When the reaction Ni(tmeda)Cl2* → Ni(tmeda)Cl* + Cl* on Ni/Si-terminated NiSi(111) precovered with 2.6 Si per nm² (1.54 nm² cell, tmeda: tetramethylethylenediamine) is calculated with optB88-vdW//rev-vdW-DF2 (remark: the same calculation in rev-vdW-DF2 missed its lab check on clean surfaces' barriers; an adsorbed state may be short-lived; the surface itself rearranges; further bonds break past the saddle), the activation energy (E_a) relative to the adsorbed reactant state is 0.17 eV. We ran rev-vdW-DF2 on the band of the umbrella of CH3 bonded to N (mixed with the antisymmetric deformation of CH3 bonded to Si; 2 modes per cell) at the reacting site after the step SiMe3(NMe2) → SiMe3* + NMe2* on bare InAs(110) (1.6 nm² cell) (remark: the product may have lower forms) and found that its intensity-weighted ⟨ν̃_harm⟩ is 1387 1/cm. We ran r2SCAN meta-GGA on HfSi2 in Cmcm (C49 structure, axes c < a < b, in tension along [100], other stresses relaxed) (remark: past the first instability in r2SCAN) and found that its true tensile stress σ at ε = 12.5% is 19.6 GPa, its true tensile stress σ at ε = 15% is 21.8 GPa, its true tensile stress σ at ε = 17.5% is 23.3 GPa, its true tensile stress σ at ε = 20% is 24.3 GPa, its true tensile stress σ at ε = 22.5% is 24.5 GPa and its true tensile stress σ at ε = 23.8% is 24.1 GPa. When OH⁻-mediated scission of the Si-Si σ bond in SiF3-SiH2CH3 in water (cluster model of carbon-doped silicon) (3 further explicit waters, etchant at 1 mol/L, associative path) is calculated with ωB97M-V/C-PCM//B3LYP-D4 (remark: this method missed its lab check), the Gibbs energy change at 25 °C on going from the separated reactants to transition state 1 (Si-O formation accompanied by 2 H transfers) is 35.8 kJ mol⁻¹, the ΔG for forming the first intermediate, an adduct, from the separate reactants at 25 °C is -64.6 kJ mol⁻¹, the relative Gibbs energy of TS2 (Si-Si cleavage, 25 °C, separated reactants = 0) is 25.6 kJ mol⁻¹, the ΔG(separated reactants → Int2) at 25 °C, with the bond cleaved and a new substituent on the central atom is 12.8 kJ mol⁻¹, the relative free energy of TS3 (2 H transfers, 25 °C, isolated reactants = 0) is 21.9 kJ mol⁻¹ and the relative free energy of the product complex (PC) at 25 °C, with the sum of the isolated reactants set to zero is -180.4 kJ mol⁻¹. We ran r2SCAN+rVV10 with HSE06 band edges on Au on Mo's site in 2H-MoTe2 in P63/mmc (remark: spin-orbit coupling matters here, and is left out; less sure for a partly filled d or f shell) and found that its (+1/0) defect level above the top of the valence band is 0.43 eV, its (+1/0) defect level below the bottom of the conduction band is 0.76 eV, its (0/−1) defect level above the top of the valence band is 0.73 eV and its (0/−1) defect level below the bottom of the conduction band is 0.46 eV. We ran rev-vdW-DF2 on an ordered monolayer of the phosphonic acid C6H6F9O3P (R-PO(OH)2 → RPO3H* + H*, R = 1H,1H,2H,2H-perfluorohexyl, H* on a surface anion) on clean AlN(10-10) (3.24 molecules per nm², 1 per cell) (remark: this kind of calculation missed its lab check; such tilts were far too large; protons moved, so the layer isn't quite the equation's product) and found that its chain tilt with respect to the substrate normal is 42 degrees. We ran CCSD(T)//ωB97X-D3(BJ) on gaseous Ni(MeCp)F (name: fluoro(methylcyclopentadienyl)nickel) (remark: not checked against measurements) and found that its ionisation energy (vertical) is 8.57 eV, its adiabatic IE is 8.30 eV, its E(neutral) − E(anion) with both at the neutral equilibrium geometry is 1.08 eV, its adiabatic electron affinity EA_ad is 1.18 eV and its anion vertical detachment energy is 1.95 eV. When an O atom (bonded to 3 Hf at 2.13 to 2.23 Å; 2.4 Å from the defect's centre; 2.5 Å into the amorphous HfO2 from the interface) at an O vacancy (charge 0; 0.4 Å into the amorphous HfO2 from the interface) in a stack of non-crystalline HfO2 layer over a non-crystalline In3GaZn2O8 underlayer is calculated with r2SCAN ΔSCF on HSE06 geometries (remark: atoms' shifts narrowly missed their lab check; one small model of the interface), the O 1s binding energy shift relative to the average inside the defect-free amorphous HfO2 is -0.09 eV. When monoclinic P21/c ZrO2 co-doped with Mg (6.25%) and W (6.25%) on the cation sublattice (stress-free, one quasi-random Zr28Mg2W2O64 cell) is calculated with GGA-PBEsol, the ε_r^S (static, mean) is 21.7, the lowest eigenvalue of the clamped static dielectric tensor is 17.5, the intermediate principal clamped static permittivity ε^S is 22.8 and the maximum principal static dielectric constant, strain-clamped is 24.7. We ran ωB97M-V//ωB97X-D3(BJ) on gaseous ScEt(OH) (name: ethyl(hydroxo)scandium) (remark: not checked against measurements) and found that its adiabatic IE is 5.57 eV. We ran r2SCAN ΔSCF on r2SCAN+rVV10 geometries on a Mo atom (in F5Mo; bonded to 5 F, and to O of the surface) of reacted MoF6 (split into F5Mo (on O) and F (on Hf)) on aminated monoclinic HfO2(001) with 3.8 × 10¹⁴ cm⁻² bridging NH2 and 3.8 × 10¹⁴ cm⁻² bridging OH (coverage 0.95 per nm²) (remark: not checked against measurements; the surface is metastable, as it has a lower form; other products may be lower; less sure, as electrons probably drifted into a level that the hole pulls down; less sure for a transition metal in a compound) and found that its Mo 3d5/2 BE shift from Mo with 6 bonded F neighbors in MoF6 vapor is -5.12 eV and its Mo 3d5/2 BE shift due to final-state effects, referenced to Mo with 6 bonded F neighbors in MoF6 vapor is -2.19 eV. We ran rev-vdW-DF2 on the band of the symmetric C-H stretch of CH2 bonded to C and three Mo (one mode per cell) at the reacting site before the step Et* → CH2=CH2* + H* (earlier: Et is adsorbed alone) on adsorbate-free Mo(110) (1.1 nm² cell) (remark: such values missed their lab check in r2SCAN+rVV10) and found that its harmonic frequency is 2575 1/cm. When gaseous Sb(SiMe3) (name: (trimethylsilyl)antimony) is calculated with binary-encounter-Bethe (BEB) theory on Hartree-Fock orbitals with an ωB97M-V threshold (remark: not checked against measurements), the total cross section for ionization by electron impact at 8 eV is 0.0490 Å², the total cross section for ionization by electron impact at 10 eV is 1.17 Å² and the total cross section for ionization by electron impact at 12 eV is 2.42 Å². We ran GGA-PBEsol on Ni in Fm-3m (in shear on (111) along [-1-12], other stresses relaxed) and found that its length of the most stretched Ni–Ni bond at 0% shear strain is 2.450 angstrom, its length of the most stretched Ni–Ni bond at 1.4% shear strain is 2.458 angstrom, its length of the most stretched Ni–Ni bond at 3.5% shear strain is 2.471 angstrom, its length of the most stretched Ni–Ni bond at 7% shear strain is 2.497 angstrom, its length of the most stretched Ni–Ni bond at 10.5% shear strain is 2.528 angstrom and its length of the most stretched Ni–Ni bond at 14% shear strain is 2.564 angstrom. We ran HISS on a Ge dangling bond (backed by two Si and one Ge) with added SH near the interface of SiO2 on relaxed Si0.25Ge0.75(001) (1.4 Å into the Si0.25Ge0.75 from interface 1) (remark: one site in one model; the site was built around H, so may be tight; a lower structure may be missing; its depth differs with its charge; not checked against measurements) and found that its passivation reaction energy (negative if exothermic) exchanging atoms with orthorhombic S8 and H2 molecules (Fermi level at mid-gap of Si0.25Ge0.75) is -0.82 eV and its passivation ΔE (exothermic negative) for reaction with H2S giving off 1/2 H2, Fermi level at gap center of Si0.25Ge0.75 is -0.32 eV. When a C atom (bonded to 3 H and C) of intact adsorbed (1,5-cyclooctadiene)(ethylcyclopentadienyl)iridium on adsorbate-free Ir(111) (coverage 0.63 per nm²) is calculated with PBEsol ΔSCF on r2SCAN+rVV10 geometries (remark: not checked against measurements; partly dissociated, with a bond stretched by over 18%; a charge-transfer final state, so the main line may lie higher), the core-level C 1s binding-energy shift (relative to C bonded to 3 H and C in gaseous Ir(EtCp)(cod), after adding the adsorbate-free surface's work function) is -0.11 eV. We ran PBEsol at r2SCAN's lattice on the S_C-S_C complex in 4H-carborundum (4H polytype, charge 0, Cs symmetry, atom: the defect's S, with 4 Si as neighbours) and found that its highest local vibrational mode (LVM) frequency with only this atom allowed to move is 401 1/cm. When the band of the rock of CH3 bonded to N (the highest in wavenumber of 3 such; one mode per cell) at the reacting site after the step SiMe3(NMe2) → SiMe3* + NMe2* on adsorbate-free Rh(111) (1.0 nm² cell) is calculated with rev-vdW-DF2 (remark: not checked against measurements; the product may have lower forms), the absolute IR intensity A per cell (E-field perpendicular to the surface) is 0.3 km/mol. When the dissociation of Mo(HBr)(NH)Br* into Mo(NH)Br* and HBr* on Mo/N-terminated β-Mo2N(001) is calculated with optB88-vdW//rev-vdW-DF2 (remark: this method puts whole depositions too far uphill; the program warned about an electronic state), the reaction energy with each species adsorbed separately is -0.21 eV. We ran r2SCAN meta-GGA on an O atom (bonded to 1 In, 1 Ga and 2 Zn; 2.77 Å from the defect) at interstitial H (charge -1; as H on metal; nearest metals In at 1.9 Å, In at 2.5 Å, In at 2.5 Å, Zn at 2.5 Å and Ga at 2.7 Å) in amorphous multicomponent oxide with In, Ga and Zn cations in a mole ratio of 2:1:3 (remark: such values missed their lab check; a learned potential made the glass; usually not the lowest form at this charge) and found that its ¹⁷O quadrupolar coupling constant C_Q is 3.32 MHz and its EFG asymmetry parameter η is 0.34. We ran LAK on r2SCAN geometries on an O atom (bonded to 4 In; 3.76 Å from the defect) at interstitial H (charge +1; as a hydroxyl; nearest metals In at 2.4 Å, In at 2.7 Å, In at 2.7 Å, In at 2.8 Å and In at 2.8 Å) in glassy In2O3 (remark: such values missed their lab check; a learned potential made the glass) and found that its ¹⁷O quadrupolar coupling constant C_Q is 2.03 MHz. When the aqueous reaction S(O)2(OH)(OOH) + H16Si10 (SMILES [SiH2]1[SiH]2[SiH2][SiH]3[SiH2][SiH]1[SiH2][SiH]([SiH2]2)[SiH2]3) → H2SO4 + H16OSi10 (SMILES O[Si]12[SiH2][SiH]3[SiH2][SiH]([SiH2][SiH]([SiH2]3)[SiH2]1)[SiH2]2) (undissociated molecules at 1 mol/L in pure water, no explicit solvent) is calculated with LC-ωPBE-D3(BJ)/SMD//B3LYP-D4 (remark: checked against only a few measurements), the Gibbs free energy of reaction at 25 °C is -420.7 kJ mol⁻¹. When a Cl atom (in Cl3Si; bonded to Si, and to Mg of the surface; Cl-Si 2.19 Å, Cl-surface Mg 2.67 Å; one of 2 alike) of the adsorbed product of the step Si2Cl6 → SiCl3* + SiCl3* (SiCl3 = trichlorosilyl) on pristine MgO(100) (coverage 0.71 per nm²) is calculated with HSE06 ΔSCF on r2SCAN+rVV10 geometries (remark: its lab check passed, but had no case like this; the product may have lower forms), the Cl 2p3/2 binding energy (referenced to the vacuum level of the adsorbate-free surface, calibrated to one measured line) is 203.17 eV. When O2 on Al/Cu-terminated η2-CuAl(001) (axis setting b < c < a) is calculated with rev-vdW-DF2 (remark: this method missed its lab check; some starts fell apart, so it may be short-lived), the adsorption energy, with more negative values meaning stronger binding is -3.46 eV and the E_f (vs. H2O(g), H2(g)) is 1.39 eV.